First-principles data

## amorphous InGaZnO4 with a low mass density of 5.53 g cm⁻³, In atom (bonded to 5 O at 2.05 to 2.29 Å), pristine, quenched model 5
r2SCAN results
remark: such values missed their lab check, which had only other elements; a learned potential made the glass
quadrupole coupling constant C_Q of ¹¹⁵In: -250 MHz
electric field gradient asymmetry parameter: 0.89